Calculations on a complex of a N-for-C substitution and a F-for-C substitution in 4H-SiC (4H polytype, charge -1, spin 1/2, on the hexagonal site of C and the quasi-cubic site of C, about C1 symmetry, nucleus: C with 4 Si at 1.85 to 1.92 Å, 3.68 Å from the atom with the most spin) with DD-PBE0 on HSE06 geometries yield an A<sub>iso</sub>(¹³C) of 19.5 MHz, a dipolar part of the ¹³C hyperfine interaction, (A∥ − A<sub>iso</sub>)/2 of 2.09 MHz and an atomic spin population (Voronoi partitioning) of 0.023 electrons.